DFT results

LAK on r²SCAN geometries gives an O atom (bonded to 1 In, 1 Ga and 1 Zn; to 1 In, 1 Ga and 2 Zn without the defect; 3.99 Å from the defect) at interstitial H (charge +1; as a hydroxyl; nearest metals In at 2.6 Å, Ga at 2.6 Å, In at 3.0 Å, Ga at 3.0 Å and Zn at 3.5 Å) in amorphous InGaZnO4 of low density (5.53 g/cm³) (remark: such values missed their lab check; a learned potential made the glass; includes a lasting rearrangement of the glass) a ¹⁷O NMR quadrupolar coupling parameter C_Q of 2.74 MHz.